Simulation summary

With r2SCAN+SOC, we obtain for ZrPt6Zn5 in Cmmm, #65 a density of states within about 0.4 eV of the Fermi energy of 0.245 states/eV per atom.
Calculations on Sr2Pd4As3Sb in P-4m2 with PBEsol yield a density of states within about 0.4 eV of the Fermi energy of 0.493 states/eV per atom.